DFT results

LDA gives Hf6ZnBi2 (space group P-62m) (remark: doubtful: it includes the strain energy of another functional's geometry) an E_form of -0.19 eV/atom.
GGA-PBEsol predicts that Ag8Al (space group #139) has an E_form of -0.04 eV/atom.
r²SCAN predicts that low-cristobalite AlPO4 has an E_form of -2.92 eV/atom. As measured, AlPO4 (phase not stated) has a formation enthalpy of -1733.8 kJ/mol (single crystal, 298 K).
HSE predicts that MoW2Se3Te3 (space group #156) (remark: doubtful: it includes the strain energy of another functional's geometry) has an E_form of -0.15 eV/atom.
GGA-PBEsol predicts that AuCd2GaS4 (space group #121) has an E_form of -0.51 eV/atom.
MACE-MPA-0 (machine-learned potential) predicts that Pb2TaO4 (space group #139) has an E_form of -1.93 eV/atom.
PET-MAD-S 1.6 (machine-learned potential) predicts that SrMg2Au2Si2 (space group #166) has an E_form of -0.53 eV/atom.
LAK predicts that Al2Ga2SSe5 (space group P-3m1) (remark: doubtful: it includes the strain energy of another functional's geometry) has an E_form of -0.64 eV/atom.